Calculated properties

formula  space group  case  method  result
Pt3NiGeSi3  Pm, #6  +1.6% (001) biaxial strain  DFT-PBE  DOS within ~0.2 eV of EF 0.281 states/eV per atom; strain-induced change in total energy 5.180 meV/atom; mean in-plane stress σ∥ (positive = tensile) 3.496 GPa
IrCo7  Fmmm, #69  -  DFT-r2SCAN  DOS within ~0.2 eV of EF 0.767 states/eV per atom; spin polarisation near the Fermi level -66.33 %; highest spin moment of any atom 1.931 μ_B